compound	space group	case	functional	result	experimental value
ZrMn$_3$Si$_8$B$_{48}$	Pm	-	r2SCAN meta-GGA	atomic volume 9.4 Å^3/atom	-
Mn$_6$PtSi	P-6m2	(11-20) facet	r2SCAN meta-GGA	E$_{surf}$ 1.67 J/m²	-
ScZrFe3Ru	R3m	-	DFT (PBEsol)	bulk modulus B$_0$ 167 GPa	-
potassium cyanide (KCN)	P1	-	r2SCAN, harmonic	minimum optical phonon frequency at q = 0 (r2SCAN, imaginary given as negative) 30 1/cm; highest optical phonon frequency at the Gamma point calculated with r2SCAN without LO/TO splitting 2173 1/cm; softest cell-doubling zone-boundary phonon in r2SCAN (imaginary frequencies given as negative) 14 1/cm; upper limit of the r2SCAN phonon spectrum 2218 1/cm	-
Re$_2$Si	Pnma	-	r2SCAN meta-GGA	rigidity modulus 180 GPa; elastic modulus (E) 454 GPa	-
Mg2CoO4	P4122	-	HSE06 hybrid DFT	net spin moment 0.00 μB per atom	-
gallium(III) telluride (Ga$_2$Te$_3$)	P2$_1$/c	-	r2SCAN meta-GGA	D$_{calc}$ 5.00 g/cm3; E$_{coh}$ per atom 2.89 eV per atom	Ga2Te3 (F-43m): cohesive energy = 3.04 eV per atom (heats of formation); Ga2Te3 (zinc blende, F-43m): density = 5.57 g/cm³
BaIn$_2$Ge$_6$As$_2$	P6$_3$/mmc	-	r2SCAN meta-GGA	formation energy per atom -0.33 eV per atom	-
Na$_4$MgWO$_6$	Fdd2	-	r2SCAN+rVV10	formation energy per atom -2.33 eV per atom	-
MgCr(CO$_3$)$_2$	P-1	-	HSE06+D3	largest atomic magnetic moment 3.21 μB; magnetisation μ$_{0M}$ 0.00 T; lowest energy among non-FM spin configurations, referenced to FM -2 meV per magnetic atom	-
NiZrWN$_4$	P2/c	-	r2SCAN meta-GGA	atomic volume 12.2 Å^3/atom	-
BaTiN2	P4/nmm	-	r2SCAN meta-GGA	rigidity modulus 49 GPa; elastic modulus (E) 129 GPa	-